According to r2SCAN meta-GGA, an H atom (of a hydroxyl; nearest O at 0.981 and 2.00 Å; its O has Ga at 1.90 Å (which has 4 O), In at 2.17 Å (5 O)) at interstitial H (charge +1; as a hydroxyl; nearest metals Ga at 2.5 Å, Ga at 2.6 Å, In at 2.6 Å, Ga at 2.9 Å and Zn at 3.1 Å) in glassy InGaZnO4 (remark: such values missed their lab check, which had only other elements; a learned potential made the glass) has a nuclear quadrupole coupling constant C_Q of ²H of 0.247 MHz and an asymmetry parameter η of the electric field gradient tensor of 0.12.